Simulation summary

DFT (LDA) run on beta-LiPb (#221) finished: density of electronic states g(E) within roughly 0.2 eV on either side of the Fermi level = 0.331 states/eV per atom, average band velocity magnitude at EF = 14.17 10⁵ m/s, Hill-averaged shear modulus GH = 14.06 GPa, E_VRH = 37.87 GPa, C11 = 54.14 GPa, C12 = 34.53 GPa
DFT (LDA) run on VSnS4 (vanadium tin sulfide), freestanding sheet finished: density of electronic states g(E) within roughly 0.2 eV on either side of the Fermi level = 0.521 states/eV per atom, spin polarization ratio near the Fermi energy = 5.33 %, maximum site-projected spin moment = 0.205 μB
DFT-PBE run on Pt2CoNi (I-4m2) finished: density of electronic states g(E) within roughly 0.2 eV on either side of the Fermi level = 1.154 states/eV per atom, average band velocity magnitude at EF = 2.972 10⁵ m/s, spin polarization ratio near the Fermi energy = -55.45 %, maximum site-projected spin moment = 1.842 μB
DFT-PBEsol run on ordered Ta0.75Nb0.25C (#221) (remark: doubtful) finished: density of electronic states g(E) within roughly 0.2 eV on either side of the Fermi level = 0.332 states/eV per atom